crystal, symmetry, case, functional, result
SOCl₂, P2₁/m, under 1 GPa, HSE06+D3(BJ), lowest zone-centre optic mode frequency (negative when imaginary) 46.82 cm-1
TaFePtPd, I4̄m2, -2% equibiaxial strain in (001), PET-OMat-S (machine-learned potential), lowest zone-centre optic mode frequency (negative when imaginary) 125.9 cm-1
BeS, P-3m1, -1% biaxial strain in the (0001) plane, rVV10, lowest zone-centre optic mode frequency (negative when imaginary) 160.5 cm-1
Ba₂SbH, P4/nmm, -, PBEsol, lowest zone-centre optic mode frequency (negative when imaginary) 47.30 cm-1
ZnAl₂GeN₄, Pm, -, r2SCAN, lowest zone-centre optic mode frequency (negative when imaginary) 143.1 cm-1
Rh₄NiIrAl₆, I4/mmm, -, HSE06, lowest zone-centre optic mode frequency (negative when imaginary) 108.8 cm-1
Hg₂Cd₃S₄Se, R3m, -, vdW-DF2, lowest zone-centre optic mode frequency (negative when imaginary) 17.09 cm-1
Sc₅Co₄Pd, P4/mmm, -, r2SCAN, lowest zone-centre optic mode frequency (negative when imaginary) 60.18 cm-1
Ta3As, Pm-3n, on the lattice of V3As, r2SCAN, lowest zone-centre optic mode frequency (negative when imaginary) 159.4 cm-1
Lu₂ZnSb, Amm2, -, PET-OMAD-S (machine-learned potential), lowest zone-centre optic mode frequency (negative when imaginary) 56.04 cm-1
Rb₂ZnO₂, Ibam, -, PBEsol, lowest zone-centre optic mode frequency (negative when imaginary) 49.53 cm-1; ε∞ (isotropic average) 3.551; long-wavelength index of refraction (isotropic average) 1.884
IrRuGe, P-62m, -, SevenNet-l3i5 (machine-learned potential), lowest zone-centre optic mode frequency (negative when imaginary) 37.70 cm-1
CdHgZn2Se4, P-42m, +1.5% shear strain between [110] and [001], r2SCAN, lowest zone-centre optic mode frequency (negative when imaginary) 31.53 cm-1
Sr₂CdSb₂, Cmc2₁, "under uniaxial strain of +1% in the [001] direction, other dimensions fixed", HSE06, lowest zone-centre optic mode frequency (negative when imaginary) 51.87 cm-1
MgZnSSe, P4̄m2, +2% equibiaxial strain in (001), PBEsol, lowest zone-centre optic mode frequency (negative when imaginary) 54.34 cm-1; ε∞ (isotropic average) 5.537; long-wavelength index of refraction (isotropic average) 2.353; birefringence (ne − no) -0.058
InScGe₂O₇, C2, -, PBEsol, lowest zone-centre optic mode frequency (negative when imaginary) 13.46 cm-1; ε∞ (isotropic average) 3.937; long-wavelength index of refraction (isotropic average) 1.984